Computed values

| compound | symmetry | system | functional | remark | result |
|---|---|---|---|---|---|
| Si occupying one C site near the interface between (11-20)-oriented 4H-SiC and its SiO2 overlayer | - | 4-fold Si-coordinated site in 4H-SiC, 6.8 Å away from interface 2 | HISS | one site in one model; shallow levels aren't counted | favoured charge state with the Fermi energy at the 4H-SiC VBM 1 e; stable defect charge in the n-type limit (E_F = E_CBM) of 4H-SiC 0.00 e |
| gas-phase GeCl2⁺ production via e⁻ + GeCl2(OH2) → GeCl2⁺ + H2O + 2e⁻ | - | - | CCSD(T)//ωB97X-D3(BJ) | not checked against measurements | minimum energy thermochemically required for the reaction at 0 K 10.65 eV |
| one absorbed water molecule (undissociated or split into a hydroxyl pair) in an amorphous oxide with cation ratio In:Ga:Zn = 2:1:3 | - | averaged over void-adjacent sites | HSE06 (relaxed in HSE06) | a learned potential made the glass; not checked against measurements, and a related check on crystals missed | energy of the hydroxyl pair with respect to the undissociated molecule -0.85 eV |
| gaseous IrHCl2 | - | name: dichlorohydridoiridium | ωB97M-V//ωB97X-D3(BJ) | - | Ir(5d) character of the hole left by vertical ionisation 76 %; Ir(6s) character of the hole left by vertical ionisation 19 %; root-mean-square (RMS) radius of the orbital from which the electron is removed in vertical ionization 1.2 Å |
| [Fe(OH)3(H2O)]− in water | - | tetrahedral, quintet | B3LYP-D4/C-PCM with 12 explicit outer waters | - | average iron–hydroxide bond distance 1.991 Å; average iron–water bond length 2.160 Å; mean count of donated hydrogen bonds to outer-sphere water 4.5; average number of hydrogen bonds accepted from outer-sphere water molecules 6 |
| wurtzite GaN with Mg on 12.5% of the cation sites and Ge on 12.5% of the cation sites | - | stress-free, one quasi-random Ga36Mg6Ge6N48 cell | HSE06 hybrid DFT | not checked against measurements | √(C_33^D/ρ) 8.03 km s⁻¹ |
| bare Ru(0001) slab | - | reaction HfCp(NMe2)3 → Hf(C5H5)(NMe2)2* + NMe2* (HfCp(NMe2)3 = (cyclopentadienyl)tris(dimethylamido)hafnium) at a full inhibitor layer of C6H6 (bound by C6H6 → C6H6*; 2.5 per nm²), 1.57 nm² surface unit cell, gas-phase pressure of 10 Pa | transition-state theory on rev-vdW-DF2//r²SCAN+rVV10 | not checked against measurements; includes a rearrangement of the surface; the inhibitors move aside, over an unknown barrier; with estimated vibrations | base-10 logarithm of the unimolecular rate constant from the adsorbed state in s⁻¹ at 250 °C -15.9 |
| Si(111), with one Cl on each top Si atom | - | etch step (*Si)3SiCl + HF(g) → (*Si)3SiF + HCl(g) (HF replacing Cl), 1.15 nm² cell | transition-state theory on rev-vdW-DF2//r²SCAN+rVV10 | r2SCAN+rVV10 missed its lab check on barriers; a higher saddle may lie on the way | log10 of the elementary-step rate per free surface site in s⁻¹ from the gas at p = 1 Torr and T = 25 °C -16.2; log10 of the elementary-step rate per free surface site in s⁻¹ from the gas at p = 1 Torr and T = 250 °C -8.1; log10 of the elementary-step rate per free surface site in s⁻¹ from the gas at p = 1 Torr and T = 600 °C -3.6; log10 of the forward rate constant (s⁻¹) at 25 °C, starting from the adsorbed reactant -9.7 |
| a bilayer of WSSe (S-W-Se from the bottom) on WSSe (Se-W-S from the bottom) in AbA CbC stacking | - | sites lettered from the bottom, anions in capitals | r²SCAN+rVV10 | not checked against measurements | total energy relative to the AbA BaB configuration 12.70 meV per unit cell; van der Waals gap (distance between facing atomic planes) 3.144 Å; interlayer shear mode of rigid layers 13.0 cm-1; layer-breathing phonon frequency with the layers treated as rigid 25.2 cm-1 |
| interstitial B at the Σ7 (321)[-111] symmetric tilt grain boundary in bcc W | - | one B atom per 0.38 nm² of GB area, tension normal to the GB at 0 K, lateral lattice parameters fixed, 60-site bicrystal, minimum width 5.5 Å, GB spacing 13 Å | r2SCAN meta-GGA | not checked against measurements | relative change in ideal tensile strength σ_max from the clean-boundary value 16.1 % |
| amorphous InGaZnO_x (In/Ga/Zn molar ratio 3/2/1) | - | O atom (bonded to 2 Ga and 1 Zn; 2.97 Å from the defect) at interstitial H (charge +1; as a hydroxyl; nearest metals In at 2.6 Å, Ga at 2.6 Å, In at 2.8 Å, In at 3.1 Å and In at 3.1 Å) | HSE06 on r²SCAN geometries | such values missed their lab check; a learned potential made the glass; includes a lasting rearrangement of the glass | ¹⁷O QCC (C_Q) 4.60 MHz |
| gaseous Al(allyl)2 | - | name: bis(allyl)aluminium | binary-encounter-Bethe (BEB) theory on Hartree-Fock orbitals with an ωB97M-V threshold | not checked against measurements | peak electron-impact TICS 18.4 Å²; electron impact energy at maximum σ_ion 67 eV |
| second transition state in the aqueous cleavage of the Si-Si bond of Si(OH)3-SiH3 (a cluster model of silicon) by F⁻ with NH4⁺ | - | 3 further explicit waters, etchant at 1 mol/L, its parts already together, associative path; at this point: Si-Si breaks | ωB97M-V/SMD//B3LYP-D4 | - | WBI(Si–Si_leaving) 0.27; IAO atomic charge at the Si centre 1.89 e; leaving Si atom charge (IAO) -0.24 e |
| clean RuAl(110) | - | surface Ru atom (bonded to 6 Al and 4 Ru, and to C of the adsorbate; 0.1 Å above the adsorbate-free surface's top heavy atom; one of 2 alike) beside reacted Mo(CO)6 (split into C5MoO5 (on Al and Ru) and CO (on Al and Ru)), surface concentration Γ = 1.00 nm⁻² | PBEsol ΔSCF on r²SCAN+rVV10 geometries | its lab check passed, but had no case like this; its calibration, in a metal, may not carry over; other products may be lower | Ru 3d5/2 binding energy (referenced to the Fermi level, calibrated to one measured line) 278.72 eV |
| gas-phase abstraction reaction of RhCl3 with CH3 to give RhCl2 and CH3Cl | - | - | CCSD(T)//ωB97X-D3(BJ) | the same calculation in ωB97M-V missed its lab check on transition metals' reaction enthalpies; a ground state's spin is unsure; a large T1 diagnostic | Δ_rH(298 K) -145.4 kJ mol⁻¹ |
| two-atom system of uncharged Co and Hg in free space | - | spin-polarized (unrestricted), lowest state found | scalar-relativistic r²SCAN | - | S² expectation value at an internuclear distance of 0.8 Å 0.77; S² expectation value at an internuclear distance of 0.9 Å 0.82; S² expectation value at an internuclear distance of 1 Å 1.59; S² expectation value at an internuclear distance of 1.1 Å 2.07; S² expectation value at an internuclear distance of 1.2 Å 3.82; S² expectation value at an internuclear distance of 1.3 Å 0.77 |
| bare Cu(111) | - | H2 adsorbed on a full inhibitor layer of pivalic acid (bound by tBuCOOH → C5H9O2* + ½ H2; 3.4 per nm²), 1.48 nm² cell | optB88-vdW//r²SCAN+rVV10 | r2SCAN+rVV10 missed its lab check on layers' densities and losses | molecular ΔE_ads (negative for binding) -0.13 eV |
| gaseous SnH3(SH)⁻ | - | doublet, anion of: trihydrido(sulfanyl)tin | ωB97X-D3(BJ) | - | highest Hirshfeld spin population on one terminal hydrogen atom bound to the central tin 0.16; Hirshfeld spin population on the sulfanyl ligand 0.29 |
| surface reaction SiHF2_ads → SiHF_ads + F_ads on single-crystal Rh(111) | - | - | r²SCAN+rVV10//rev-vdW-DF2 | the same calculation in rev-vdW-DF2 missed its lab check; the slab's lower magnetic state isn't used | forward activation barrier from the adsorbed reactant 1.23 eV |
| MoCl2* + H* → MoCl* + HCl* on Si-terminated Mo3Si(110) | - | - | harmonic transition-state theory on RPBE//rev-vdW-DF2 | - | log10 of the site-normalized forward rate constant in s⁻¹ at unit coverages, 200 °C 6.2; log10 of the site-normalized forward rate constant in s⁻¹ at unit coverages, 300 °C 7.6; log10 of the site-normalized forward rate constant in s⁻¹ at unit coverages, 400 °C 8.6; base-10 logarithm of the per-site reverse rate constant in s⁻¹ at 300 °C and unit coverages 11.6 |
| Al | - | diffusion of aluminum-site manganese via aluminum vacancies, path: the lowest for long-range travel | RPBE | a rival form or path lies close; the same calculation in PBEsol missed its lab check | ΔP_min, lowest principal value of the transition-state elastic dipole tensor less the orientational average of the ground-state one (P > 0 for expansion) 0.2 eV; middle eigenvalue of ΔP = P_saddle − ⟨P_ground state⟩, with ⟨ ⟩ the average over orientations (positive for lattice expansion) 3.2 eV; ΔP_max, largest principal elastic dipole of the transition state after subtracting the orientation-averaged ground-state dipole (positive for dilatation of the crystal) 7.0 eV |
| NiAl | Pm-3m | (100) surface, 17.2 Å slab, relaxed in the 1×1 cell, cut between atomic planes 1.43 Å apart, with Ni outermost on one side and Al on the other, on the side cut with Ni outermost, for the outermost Ni atom | r2SCAN meta-GGA | r2SCAN probably overstates the clean faces' magnetism | outward relaxation relative to the bulk-terminated position -0.10 Å; in-plane shift Δr_∥ from the bulk lattice site 0.00 Å; partial charge from Bader analysis -1.12 e; nearest Ni–Al separation 2.395 Å |
| elementary step MoO2Br2* → MoO2Br* + Br* on Br-covered Mo(110) with 3.6 preadsorbed Br atoms per nm² | - | in-plane cell area 1.12 nm² | rev-vdW-DF2 | this method missed its lab check on clean surfaces' barriers; the layer rearranges into a higher form than its reference, and a lower one may exist; it may split as it lands; the saddle has no imaginary mode on a rigid slab | forward activation barrier from the adsorbed reactant 0.35 eV |
| Zn2SnO4 (zinc tin oxide) | P4_122 | Ga_Zn, substitutional site 4a, coordination number 6 with O ligands, mean bond length at the site 2.13 Å | DD-RSH-CAM | a further charge may be stable; this method missed its lab check | max. stable charge state q 1 e; minimum stable charge q_min 0.00 e |